Computed values

* BaCa2La3Ge3Sn3 (#5): SevenNet-0 (machine-learned potential) ΔH_f -0.73 eV per atom
* Mg4Pd6SnPb (C2/m): r2SCAN+rVV10+SOC (remark: doubtful: it includes the strain energy of another functional's geometry) ΔH_f -0.61 eV per atom
* ZrNi3Ge2 (#194): HSE (remark: doubtful: it includes the strain energy of another functional's geometry) ΔH_f -0.56 eV per atom
* V2MoO6 (#136): HSE (remark: doubtful: it includes the strain energy of another functional's geometry) ΔH_f -2.14 eV per atom
* SrCa3Zr4O12 (#111): r²SCAN ΔH_f -3.59 eV per atom
* Cd4ZnSe2Te3 (R3m): PET-OMat-S+D3(BJ) (machine-learned potential) ΔH_f -0.43 eV per atom
* Ga2PbBr6 (#146): MACE-MPA-0+D3(BJ) (machine-learned potential) ΔH_f -1.08 eV per atom
* Fe6GaSi (#123): DFT-LDA (remark: doubtful: it includes the strain energy of another functional's geometry) ΔH_f -0.26 eV per atom
* Y3RuAl3Sn2 (#189): GGA-PBEsol ΔH_f -0.72 eV per atom
* CaPdAgSi2 (#119): GGA-PBEsol ΔH_f -0.57 eV per atom
* Mo3Al2C (P4132): SCAN (remark: doubtful: it includes the strain energy of another functional's geometry) ΔH_f -0.20 eV per atom
* La2ScTe2S2 (#139): HSE (remark: doubtful: it includes the strain energy of another functional's geometry) ΔH_f -1.97 eV per atom
* Y2ZrSb3 (I4/mmm): GGA-PBEsol ΔH_f -0.99 eV per atom
* Ta3W4 (#139): r²SCAN ΔH_f -0.10 eV per atom
* AsP5 (#8): DFT-LDA (remark: doubtful: it includes the strain energy of another functional's geometry) ΔH_f 0.06 eV per atom
* Ba2SiSSe3 (#11): WC (remark: doubtful: it includes the strain energy of another functional's geometry) ΔH_f -1.50 eV per atom